Simulation summary

At the PBEsol on r²SCAN geometries level, substitutional Mo on the Nb site in amorphous Ni$_{60}$Nb$_{40}$ (average over sites) (remark: the same calculation in r2SCAN missed its lab check; a learned potential made the glass; some hops differ from the host atom's; only 2 sites gave a value; sites were chosen for an easy hop of the host's atom) shows a vacancy-mechanism activation energy referenced to Nb self-diffusion, ΔE$_m$ − E$_b$ with E$_b$ positive for attraction of 0.52 eV.
According to PBEsol on r²SCAN geometries, substitutional Ir on the Nb site in amorphous NbN (average over sites) (remark: not checked against measurements; a learned potential made the glass; some hops differ from the host atom's; some hops end in hardly any well; some hops don't start from their lowest state; sites were chosen for an easy hop of the host's atom) has a vacancy-mechanism activation energy referenced to Nb self-diffusion, ΔE$_m$ − E$_b$ with E$_b$ positive for attraction of -0.23 eV.
At the RPBE on r²SCAN geometries level, substitutional W on the Nb site in amorphous Ni$_{60}$Nb$_{40}$ (average over sites) (remark: the same calculation in r2SCAN missed its lab check; a learned potential made the glass; only 2 sites gave a value; sites were chosen for an easy hop of the host's atom) shows a vacancy-mechanism activation energy referenced to Nb self-diffusion, ΔE$_m$ − E$_b$ with E$_b$ positive for attraction of 0.53 eV.